## Mg-Ir-Zn compound Mg₄IrZn (I4/mcm, No. 140), cobalt-for-iridium substitution (Co_Ir), substitution level 1/8
DFT (PBEsol) results
substitutional energy: 1.40 eV

## lithium silver aluminum sulfide LiAgAl₂S₄ (I4̄, No. 82), phosphorus-for-sulfur substitution (P_S), substitution level 1/16
HSE06 hybrid DFT results
calculated max. energy gap near E_F: 2.092 eV
calculated energy separation between the highest filled and lowest empty states: 1.366 eV
net spin magnetic moment per cell: 1 μB
max. atomic spin moment m_s: 0.385 μB

## zinc tin selenide Zn₂SnSe₄ (I4̄2m, No. 121), antimony-for-tin substitution (Sb_Sn), substitution level 1/5
DFT (PBEsol) results
substitutional energy: 1.31 eV

## Cu-Al compound Cu₇Al₆ (R3̄m, No. 166), palladium-for-copper substitution (Pd_Cu) (12-fold site), substitution level 1/28
SOGGA results
remark: doubtful: it includes the strain energy of another functional's geometry
substitutional energy: -0.96 eV

## Mo-Ru-Ni compound MoRuNi (P2₁/m, No. 11)
DFT (PBEsol) results
electronic density of states near the Fermi level (within about 0.2 eV): 0.774 states/eV per atom
Hill shear modulus: 116.2 GPa
Young's modulus (Voigt–Reuss–Hill average): 307.0 GPa
VRH Poisson's ratio: 0.321
longitudinal acoustic velocity (polycrystalline average): 6.366 km s⁻¹
S-wave velocity of the polycrystalline material: 3.267 km s⁻¹

## Ti3MoC3N (R3m), F substituting for C (site 1 of 3), 1 in 12
HSE06 hybrid DFT results
electronic density of states near the Fermi level (within about 0.4 eV): 0.264 states/eV per atom

## Ba2PtAuAl4 (Amm2), (010) surface, 4.3 Å film
DFT (PBEsol) results
specific surface energy: 1.12 J/m^2

## lithium copper titanium sulfide Li₂Cu₂TiS₄ (I4̄2m, No. 121)
r2SCAN+rVV10 results
calculated bandgap energy: 1.83 eV

## WGe2 (Pnma), (100) surface, 12.7 Å film
DFT (PBEsol) results
electronic density of states near the Fermi level (within about 0.2 eV): 0.497 states/eV per atom

## Cd₃Hg₂S₄Se (100) (I4̄m2, No. 119), 8.3 Å thick film
DFT-LDA results
remark: doubtful: it includes the strain energy of another functional's geometry
specific surface energy: 0.42 J/m^2

## Rb2SnAs2 (Ibam), P substituting for As, 1 in 12
MACE-MPA-0+D3(BJ) (machine-learned potential) results
substitutional energy: 0.14 eV

## Co-Pt compound Co₂Pt₃ (I4/mmm, No. 139)
PBEsol+DMFT results
largest long-lived d-shell local moment in the paramagnetic state: 1.305 μB
maximum short-time (τ = 0) d-shell moment: 1.803 μB
quasiparticle mass enhancement factor m*/m_b: 2.640

## magnesium copper aluminum germanide Mg₃CuAl₃Ge₂ (P31m, No. 157), neutral magnesium interstitial (Mgᵢ), periodic cell with 27 atoms
DFT-LDA results
electronic density of states near the Fermi level (within about 0.4 eV): 0.266 states/eV per atom

## hafnium aluminum carbide HfAlC₂ (P4/mmm, No. 123), (110)-oriented surface, 13.5 Å thick film
r2SCAN+SOC results
specific surface energy: 1.35 J/m^2

## Cd₂Zn₂SSe₃ (Amm2, No. 38), neutral cadmium vacancy defect (Vac_Cd), periodic cell with 32 atoms
DFT-LDA results
calculated max. energy gap near E_F: 0.902 eV
calculated energy separation between the highest filled and lowest empty states: 0.000 eV

## K2SiH6 (P-3m1), (11-20) surface, 7.9 Å film
HISS results
calculated lowest direct bandgap: 2.669 eV